- aqueous-phase silicon–oxygen bond scission by HF in silicon oxynitride modeled as the Si(NH2)(OH)2-OSiH3 cluster, 3 extra explicit H2O, [etchant] = 1 M, associative alternative to the lowest pathway found: ωB97M-V/SMD//B3LYP-D4 (remark: this method missed its lab check) Gibbs energy barrier at 25 °C (largest rise from the reactants or any minimum reached first) 88.2 kJ/mol
- rupture of the Si–N linkage of SiF3–NHSiH3 (a molecular model of silicon nitride) on reaction with the F⁻ ion in water, no further explicit waters, etchant at 1 mol/L, associative path: r²SCAN-D4/SMD//B3LYP-D4 (remark: this method missed its lab check; rough, as its top isn't a saddle; with so few waters the separated reactants lie too high, so the etchant seems too reactive; ωB97M-V's Si-N barriers are far below those from measured etch rates) Gibbs energy barrier at 25 °C (largest rise from the reactants or any minimum reached first) 213.0 kJ/mol, log10 of the Eyring rate per bond in s⁻¹ (25 °C, 1 mol/L of etchant) -24.5
- tBuNH2 adsorbed on fluorinated α-Al2O3(0001), with 15.3 bridging F per nm², adsorbed without dissociation, 0.73/nm²: rev-vdW-DF2//r²SCAN+rVV10 (remark: not checked against measurements) adsorption energy (negative if bound) -0.32 eV
- atomic Mo adsorbed on Mo(110) precovered with 4.5 CN per nm², 1.12 nm² cell: RPBE//rev-vdW-DF2 (remark: the same calculation in rev-vdW-DF2 missed its lab check on clean surfaces) formation energy (against Mo(s)) 0.47 eV, change in adsorption energy from the clean surface (positive if weaker) -0.52 eV
- the gas-phase dissociative electron attachment e⁻ + GeCl3(NEtMe) → GeCl3⁻ + NEtMe: r²SCAN-D4//ωB97X-D3(BJ) (remark: not checked against measurements) thermochemical threshold energy at 0 K -0.99 eV
- dissociation of adsorbed SiCl2N(CH3)2 into adsorbed SiClN(CH3)2 and adsorbed Cl on the Ru/Si-terminated (110) surface of CsCl-type RuSi: r²SCAN+rVV10//rev-vdW-DF2 (remark: not checked against measurements) reaction energy (each species adsorbed separately) 0.32 eV
- first transition state in the aqueous cleavage of the Si-O bond of Si(OSiH3)2(CH3)-OSiH3 (a cluster model of a low-k organosilicate) by water (helped by H2SO4), 3 further explicit waters, etchant at 1 mol/L, its parts already together, associative path; at this point: Si-O forms and 2 H transfers: ωB97M-V/SMD//B3LYP-D4 Si-O Wiberg bond order (bond to the leaving group) 0.43, intrinsic atomic orbital charge on the central Si 1.76 e, intrinsic atomic orbital charge on the leaving O -0.89 e, Si-O Wiberg bond order (forming bond) 0.39
- C16 Al2Cu, zinc atom occupying a copper lattice site (ZnCu): r2SCAN meta-GGA (remark: not checked against measurements) lowest principal value of the elastic dipole (positive if it expands the crystal) 2.8 eV, middle principal value of the elastic dipole (positive if it expands the crystal) 2.8 eV, highest principal value of the elastic dipole (positive if it expands the crystal) 3.2 eV